aqueous equilibrium [WO3(H2SiO4)]²⁻ + H4SiO4 + H2O ⇌ [WO2(H2SiO4)(H3SiO4)(OH)(H2O)]²⁻, ligand, in any protonation state: silicate | PBE0-D3(BJ)/SMD//B3LYP-D4 with no outer waters (remark: not checked against measurements, and ωB97M-V/SMD's mean absolute error on binding constants is 9.3 log units) | log_10 K (25 °C) 0.7
N vacancy near the interface of SiO2 on polar Al0.25Ga0.75N surfaces, 3.2 Å inside Al0.25Ga0.75N from its N-polar (000-1) interface with SiO2 (interface 2), bonded to 2 Al and 2 Ga | TASK (remark: one site in one model; includes a wider rearrangement of the stack; not converged with the cell's size; the same calculation in HSE06 missed its lab check) | effective U for charge state +2 0.03 eV | effective U for charge state +1 2.43 eV | effective U for charge state 0 -0.02 eV
ordered Hf0.5Zr0.5O2 (space group Pc), Al_Zr–Ta_Hf, polar orthorhombic phase, Hf and Zr in alternate (001) planes, charge +1, spin 1/2, about C1 symmetry, nucleus: Hf with 7 O at 2.01 to 2.32 Å, 2.32 Å from the atom with the most spin | HSE (remark: a lower, rearranged state exists) | spin-up minus spin-down electron count in the atom's Voronoi cell -0.007 electrons | integrated d spin density inside the atomic PAW sphere -0.006 electrons
hexagonal GaN (space group P6_3mc), B on Ga's site at the threading screw (c-type) dislocation, Burgers vector b = [0001], ξ ∥ [0001], most stable core structure found, defect spacing of 10.4 Å along the dislocation line | HSE06 on r2SCAN geometries (remark: the same calculation in r2SCAN missed its lab check in Si; the core shifts or is rebuilt, so it depends on the defects' spacing) | defect–dislocation interaction energy, attraction counted as positive, Fermi energy 1.36 eV above the valence band edge 3.07 eV | defect–dislocation interaction energy, attraction counted as positive, Fermi energy 3.07 eV above the valence band edge 2.69 eV
α-cristobalite SiO2(101) surface with 4.9 single silanol groups per nm², surface O atom (bonded to Si, and to Ru of the adsorbate; 0.4 Å below the adsorbate-free surface's top heavy atom) beside the adsorbed product of the step O-Ru(EtCp)* + H2O + H2O → O-Ru(OH)* + EtCpH + H2O (earlier: Ru(EtCp)(dmpd) binds at O-H and loses dmpd as Hdmpd; dmpd = 2,4-dimethylpentadienyl), adsorbed at a surface density of 0.61 × 10¹⁴ per cm² | PBEsol ΔSCF on r2SCAN+rVV10 geometries (remark: its lab check passed, but had no case like this; the product may have lower forms) | O 1s binding energy (referenced to the vacuum level of the adsorbate-free surface, calibrated to one measured line) 537.07 eV | O 1s chemical shift referenced to the substrate's own O 1s line -0.87 eV
perovskite SrZrO3 with 1 Y_Zr and 1 Ta_Zr substitutions in 8 formula units, lowest-energy arrangement found, stress-free, space group P-1, pseudocubic axes with a ≤ b ≤ c, single domain at 0 K, clamped strain | GGA-PBEsol (remark: not checked against measurements) | differential permittivity along a averaged over fields from −1 to +1 MV/cm 50.0 | field-induced polarization along a at 1 MV/cm 4.34 μC/cm2 | a-axis stored energy density U at 1 MV/cm 2.15 J/cm³
a shorted capacitor of wurtzite Al0.67Sc0.33N (0001) between Pt(111) electrodes, 8 cation planes thick, ordered alloy with zigzag chains of the rarer cation, fcc Pt strained to fit the film, abrupt single-domain model, with Nb in place of the metal of the electrode's first plane at its top interface | RPBE on r2SCAN+rVV10 geometries (remark: not checked against measurements; an electrode reconstructed) | average electron barrier of the two contacts, poled up minus poled down 0.18 eV | ΔE (Pup state minus P_down state) 2.50 J/m²
adsorbed Si3H8 reacting with adsorbed I to give adsorbed SiH3SiH2SiH2 plus adsorbed HI on the Si-terminated (10-12) surface of NbSi2 precovered with 5.2 I per nm², surface cell area 1.53 nm² | optB88-vdW//rev-vdW-DF2 (remark: not checked against measurements; an adsorbed state may be short-lived; the layer rearranges into a higher form than its reference, and a lower one may exist) | ΔE_rxn (species adsorbed separately) 0.60 eV
gaseous AlMe2(NMe3), name: dimethyl(trimethylamine)aluminium | binary-encounter-Bethe (BEB) theory on G0W0 levels//ωB97X-D3(BJ) (remark: not checked against measurements) | total electron-impact ionization cross section at 8 eV 0.786 Å² | total electron-impact ionization cross section at 10 eV 1.54 Å² | total electron-impact ionization cross section at 12 eV 2.53 Å² | total electron-impact ionization cross section at 15 eV 4.82 Å² | total electron-impact ionization cross section at 20 eV 9.67 Å² | total electron-impact ionization cross section at 30 eV 16.5 Å²
cleavage of iodine from surface-bound AlI2, with AlI and I both staying adsorbed, on NiAl(100) terminated by aluminum | RPBE//rev-vdW-DF2 (remark: an adsorbate has partly split; the top lies below the separated reactants or products) | forward activation barrier from the adsorbed reactant -0.11 eV
θ-Al2O3 (space group C2/m), Br migration by the interstitial mechanism, path: the lowest for long-range travel along one line, charge +1 | HSE (remark: not checked against measurements) | lowest principal value of the elastic dipole difference, saddle point minus orientation-averaged ground state (positive = expansive) -11.6 eV | intermediate principal component of the activation elastic dipole, saddle point minus orientation-averaged ground state (positive if it expands the crystal) 4.9 eV | largest principal value of the saddle-point elastic dipole tensor relative to the orientationally averaged ground-state dipole tensor (positive for lattice expansion) 10.9 eV
amorphous In-Ga-Zn oxide (In:Ga:Zn = 3:1:1), O atom (bonded to 3 In and 1 Zn; 3.73 Å from the defect) at an O vacancy holding one H (charge -1; as H on metal; the missing O was bonded to 2 In and 2 Zn; nearest metals Zn at 1.8 Å, Zn at 1.9 Å, In at 2.1 Å, In at 2.6 Å and Zn at 3.7 Å) | LAK on r2SCAN geometries (remark: such values missed their lab check; a learned potential made the glass; it may ionize in a larger cell; metals trap two of the electrons, and in HSE06 such forms are almost never as stable as charge +1) | ¹⁷O QCC (C_Q) -1.23 MHz
β-Ga2O3 (space group C2/m), Be on Ga's site next to Ti on Ga's site, charge +1, spin 1/2, on the Ga site with 4 O at a mean 1.84 Å and the Ga site with 6 O at a mean 2.00 Å, about Cs symmetry, nucleus: Ti with 6 O at 1.87 to 2.10 Å, part of the defect, 3.51 Å from the atom with the most spin | PBEsol on HSE06 geometries (remark: transition-metal guests' couplings missed their lab check) | isotropic hyperfine parameter a for ⁴⁷Ti -0.11 MHz | A_dip(⁴⁷Ti) (A∥ = A_iso + 2A_dip) -0.08 MHz
unfunctionalized AlN(10-10), ordered monolayer of the phosphonic acid C4H11O3P (R-PO(OH)2 → RPO3H* + H*, R = butyl, H* on a surface anion), 3.24 molecules/nm², 1 per cell | rev-vdW-DF2 (remark: this kind of calculation missed its lab check; such changes were mostly too negative; protons moved, so the layer isn't quite the equation's product) | coating-induced vacuum level shift without band bending 0.69 eV
monoclinic ZrO2 (space group P2_1/c), N_i, spin state with total moment 1 μB for defect charge +4 and 0 μB for defect charge +3, metastable form of the defect at charge +3 | HSE (remark: one charge is never the lowest (negative U); such barriers missed their lab check, and real ones can be far lower) | classical barrier to electron trapping by the defect in charge state +4, from configuration-coordinate curves 1.30 eV
an antiparallel bilayer of CdI2-type ZnBr2 on GaSe in AbbA BaC stacking, sites lettered from the bottom, anions in capitals, strained to a common lattice | rev-vdW-DF2 (remark: not checked against measurements) | VBM relative to the vacuum level above -5.915 eV | EC − E_vac,top -4.096 eV